{"compound": "ordered NaSi0.5Ge0.5H3", "space_group": "Pm, No. 6", "method": "r²SCAN", "mean distance between the sodium site and the 9 closest atoms [Å]": 2.621}